{"compound": "the reaction AlH3(N(CH3)3)* → AlH2(N(CH3)3)* + H* on Al/Sc-terminated Al3Sc(111) precovered with 2.5 (MeCp) per nm²", "system": "2.03 nm² cell", "method": "harmonic transition-state theory on RPBE//rev-vdW-DF2", "remark": "the surface itself rearranges; may include a further rebuilding of the surface; may be too fast, as any rise to the separated fragments isn't counted", "log10 of the reactive sticking probability at 300 °C, assuming no blocking by the layer": -13.8}
{"compound": "cubic yttrium oxide", "system": "N at the O position next to Ca at the Y position, charge +3, C1 symmetry, local vibrational mode: the highest of 3", "method": "PBEsol at r²SCAN's lattice", "remark": "its lab check passed, but had no case like this", "harmonic vibrational frequency [1/cm]": 1064}
{"compound": "hexagonal lanthanum oxide", "space_group": "P-3m1", "system": "vacant O site next to Si at the La position, charge +2, at a 6-fold site of O, C1 but nearly Cs symmetry, local vibrational mode: the 2nd highest of 4, mainly a stretch of O-Si", "method": "RPBE at r²SCAN's lattice", "remark": "its lab check passed, but had no case like this", "harmonic vibrational frequency [1/cm]": 821}
{"compound": "the aqueous cleavage of the Al-O bond of AlF2(H2O)-OAl(OH)2(H2O) (a cluster model of Al2O3) by HF with H3O⁺", "system": "3 further explicit waters, etchant at 1 mol/L, its parts already together, a path on which the metal first binds the new group", "method": "PBE0-D3(BJ)/SMD//B3LYP-D4", "remark": "this method missed its lab check; includes the metal's uptake of water; the metal may hold too few waters; forms with a further bridge, which can be much lower, were left out", "free energy of the pre-reaction complex with respect to the isolated reactants at 25 °C [kJ mol⁻¹]": -50.9, "G_rel of the 1st TS (forming Al–F bond, 25 °C, zero at separated reactants) [kJ mol⁻¹]": -42.0, "G_rel of the intermediate after coordination of a new non-water ligand to the metal and before bond cleavage (25 °C, reference: separated reactants) [kJ mol⁻¹]": -79.3, "ΔG‡(TS2) with respect to the separated reactants for Al–O bond scission at 25 °C [kJ mol⁻¹]": -48.0, "ΔG_PC relative to isolated reactants (T = 25 °C) [kJ mol⁻¹]": -61.7}
{"compound": "a-In-Ga-O (cation ratio In:Ga = 1:1)", "system": "In atom (bonded to 6 O; 3.44 Å from the defect) at an O vacancy with one H 3.0 Å away (charge +1; as H on metal; the missing O was bonded to 2 In and 2 Ga; the metals nearest to the vacant site are In at 2.2 Å, Ga at 2.4 Å, Ga at 2.4 Å, In at 2.8 Å and Ga at 3.4 Å)", "method": "HSE06 on r²SCAN geometries", "remark": "such values missed their lab check, which had only other elements; a learned potential made the glass", "¹¹⁵In quadrupolar coupling constant C_Q [MHz]": 191}
{"compound": "Mo(acac)3 adsorbed on Mo(110) precovered with 6.8 NH per nm²", "system": "1.75 nm² cell, acac: acetylacetonate", "method": "RPBE//rev-vdW-DF2", "remark": "the same calculation in rev-vdW-DF2 missed its lab check on clean surfaces", "binding energy to the surface (negative if bound) [eV]": 1.38, "ΔE_ads relative to the clean surface (positive = weaker adsorption) [eV]": 3.37}
{"compound": "ZB indium phosphide", "system": "Ga at the P position, charge -1, spin 1/2, about C1 symmetry, nucleus: In with 1 Ga at 2.52 Å and 3 P at 2.58 to 2.59 Å, 2.52 Å from the atom with the most spin", "method": "hybrid DFT (HSE06)", "remark": "the isotropic part lacks core polarization", "principal ¹¹⁵In hyperfine coupling constant of smallest magnitude [MHz]": -130, "intermediate-magnitude principal value of the ¹¹⁵In hyperfine tensor [MHz]": -131, "¹¹⁵In hyperfine A-tensor eigenvalue with the largest absolute value [MHz]": -134}
{"compound": "cubic osmium monosilicide", "space_group": "Pm-3m", "system": "freestanding 1.25 nm (110) film, 6 atomic layers, 300 K, current along [001]", "method": "DFT (r2SCAN)", "remark": "not checked against measurements", "conductance per unit width in the ballistic limit (Fermi energy shifted by -0.2 eV) [G₀/nm]": 10.9, "conductance per unit width in the ballistic limit (Fermi energy shifted by -0.1 eV) [G₀/nm]": 10.9, "conductance per unit width in the ballistic limit (Fermi energy shifted by +0.1 eV) [G₀/nm]": 10.4, "conductance per unit width in the ballistic limit (Fermi energy shifted by +0.2 eV) [G₀/nm]": 9.68}
{"compound": "Nb", "space_group": "Im-3m", "system": "dissolved La", "method": "RPBE on r²SCAN geometries", "remark": "the same calculation in r2SCAN missed its lab check on differences between solutes", "Q_vac (equilibrium, from the most stable site) [eV]": 2.71}
{"compound": "W self-diffusion along the Σ11 (332)[1-10] symmetric tilt grain boundary in bcc W", "method": "DFT (PBEsol)", "remark": "the same calculation in r2SCAN missed its lab check", "Q along [1-10] (formation + migration) [eV]": 3.50, "Q along [11-3] (formation + migration) [eV]": 3.29, "activation energy in the easiest direction minus the bulk value [eV]": -1.86}
{"compound": "reaction Ir(C2H4)2(acac)* → Ir(CH3C(O)CC(CH3)O)(C2H4)2* + H* on Ir(111) precovered with 15.5 Zn per nm²", "system": "1.61 nm² cell, acac: acetylacetonate", "method": "optB88-vdW//rev-vdW-DF2", "remark": "the same calculation in rev-vdW-DF2 missed its lab check on clean surfaces' barriers; the barrier may be far too high, as the path may not begin at the reactant's lowest pose; it binds differently on the clean surface", "ΔE_a,app (covered − clean), with gas-phase reference states [eV]": 2.32}
{"compound": "Σ5 (210)[001] symmetric tilt boundary in fcc Cu containing interstitial H", "system": "one H atom per 0.14 nm² of boundary, pulled along its normal at 0 K with the lateral lattice held, 30-site bicrystal 3.6 Å across at its narrowest with boundaries 12 Å apart, strain counted from the clean bicrystal's length, tension positive", "method": "RPBE", "σ_n at ε = 14.25% [GPa]": 8.4, "σ_n at ε = 18% [GPa]": 8.7, "σ_n at ε = 21% [GPa]": 9.8, "σ_n at ε = 24% [GPa]": 10.6}